DFT results

At the r²SCAN+rVV10 level, Sb2Se2Te (space group No. 166) (remark: has imaginary modes) shows a wavenumber of the most imaginary phonon mode of -14 1/cm and a highest lattice vibrational frequency of 195 1/cm.
According to r²SCAN+rVV10, Ca2GeSe4Sn (space group No. 10) (remark: has imaginary modes) has a wavenumber of the most imaginary phonon mode of -60 1/cm, a highest lattice vibrational frequency of 254 1/cm and a highest Γ-point LO phonon wavenumber of 254 1/cm.
According to r²SCAN+U, Ba2Cu2FeO6 (space group No. 166) (remark: has imaginary modes) has a wavenumber of the most imaginary phonon mode of -60 1/cm.
At the r²SCAN+U level, CrNb2O9Sr3 (space group No. 164) (remark: has imaginary modes) shows a wavenumber of the most imaginary phonon mode of -91 1/cm.
At the DFT (r2SCAN) level, HfNiGa (space group P-62m) (remark: has imaginary modes) shows a wavenumber of the most imaginary phonon mode of -52 1/cm and a highest lattice vibrational frequency of 275 1/cm.
According to r²SCAN+U, CaGeO5V (space group No. 15) (remark: has imaginary modes) has a wavenumber of the most imaginary phonon mode of -244 1/cm and a highest lattice vibrational frequency of 885 1/cm.
According to DFT (r2SCAN), BaZn3ScGaO7 (space group P63mc) (remark: has imaginary modes) has a wavenumber of the most imaginary phonon mode of -61 1/cm and a highest lattice vibrational frequency of 694 1/cm.
According to DFT (r2SCAN), AgOSeY (space group No. 129) (remark: has imaginary modes) has a wavenumber of the most imaginary phonon mode of -27 1/cm, a highest lattice vibrational frequency of 580 1/cm and a highest Γ-point LO phonon wavenumber of 562 1/cm.